Computed values

Formula, Symmetry, Case, Theory, Remark, Result
tetragonal Cs2TlCl5, "I4mm, No. 107", "ε_[110] = -0.75%, uniaxial", r2SCAN0, -, calculated bandgap energy 4.5 eV
tetragonal Ti2TaNbNi2Si10, "I4/mmm, No. 139", -, HSE06 hybrid DFT, -, calculated bandgap energy 0.0 eV
orthorhombic LaY2RhPd2Al3, "Amm2, No. 38", "ε_[001] = +3%, uniaxial", r2SCAN+rVV10, -, calculated bandgap energy 0.0 eV
hexagonal Ni7Sn, "P-6m2, No. 187", -, GAM, -, electronic density of states near the Fermi level (within about 0.2 eV) 1.633 states/eV per atom; spin polarization P close to the Fermi level -73.88 %; largest single-site spin moment (m_max) 0.783 μB
triclinic Sc2Si4O11, "P-1, No. 2", "+1.6% [100] uniaxial strain, lateral dimensions fixed", r2SCAN+rVV10, doubtful, directional harmonic mean hole mass ⟨1/m_h*⟩⁻¹ 5.614 m0
Mo2Ru7Co3, Pm, -, r2SCAN+rVV10, doubtful: it includes the strain energy of another functional's geometry, formation energy 0.1 eV atom⁻¹
rhombohedral Pd3Sn4, "R-3m, No. 166", -, DFT (PBEsol), -, electronic density of states near the Fermi level (within about 0.2 eV) 0.354 states/eV per atom
tetragonal EuZnSbF, "P4/nmm, No. 129", "+2.25% shear, axes [001] and [100]", PBEsol+SOC, -, electronic density of states near the Fermi level (within about 0.2 eV) 1.251 states/eV per atom; largest single-site spin moment (m_max) 6.576 μB; largest single-atom μ_orb (magnitude) 0.203 μB
TaNbRh6, P4/mmm, -4.5% biaxial strain in the (001) plane, HSE06 hybrid DFT, -, calculated bandgap energy 0.0 eV
hexagonal MnPdP, "P-62m, No. 189", parallel spins, DFT-LDA, -, net magnetic moment μ 0.8 μB/atom
Mn4GaAl3, Pmmm, spins alternating (010) planes, r2SCAN meta-GGA, -, net magnetic moment μ 0.0 μB/atom
indium vanadate-III, -, (001) in-plane biaxial strain of +3%, HSE06 hybrid DFT, -, calculated bandgap energy 4.7 eV
rhombohedral GaAl4P4As, "R3m, No. 160", -, HSE06 hybrid DFT, -, unit-cell edge length a 3.894 Å; lattice parameter c 47.71 Å; density ρ 2.993 g cm⁻³; average nearest-neighbour interatomic distance 2.374 Å
rhombohedral Ga3Al2P3As2, "R3m, No. 160", -, PET-OMAD-S (machine-learned potential), -, formation energy -0.4 eV atom⁻¹
Ba2CaS3, P-3m1, -, vdW-DF-cx, -, G_VRH 28.99 GPa; Young's modulus E in the Hill approximation 72.84 GPa; stiffness matrix element C11 83.08 GPa; stiffness matrix element C12 27.74 GPa; stiffness matrix element C13 36.43 GPa
PbTa2O6, P-31m, -, HSE06 hybrid DFT, -, "density ρ 8.382 g cm⁻³; average nearest-neighbour interatomic distance 2.053 Å; unit-cell edge length a 5.326 Å; lattice parameter c 5.363 Å; ⟨d_NN⟩ (Ta site, 6-fold coordination) 1.986 Å"